| crystal | system | theory | remark | result |
|---|---|---|---|---|
| amorphous phase of Ti<sub>36</sub>Si<sub>24</sub>C<sub>40</sub> | melted and then quenched | PBEsol | some light atoms bonded to each other; not fully relaxed; a learned potential made the glass | shortest d(Si–Si) 2.29 Å; minimum Si–Ti interatomic distance 2.42 Å; minimum Si–C interatomic distance 1.79 Å; shortest d(Ti–Ti) 2.70 Å; minimum Ti–C interatomic distance 1.95 Å; shortest d(C–C) 1.35 Å |
| amorphous phase of Ti<sub>36</sub>Si<sub>24</sub>O<sub>40</sub> | melted and then quenched | PBEsol | its elements have begun to separate, so it may depend on the cell's size; a learned potential made the glass | shortest d(Si–Si) 2.30 Å; minimum Si–Ti interatomic distance 2.42 Å; minimum Si–O interatomic distance 1.61 Å; shortest d(Ti–Ti) 2.66 Å; minimum Ti–O interatomic distance 1.78 Å; shortest d(O–O) 2.33 Å |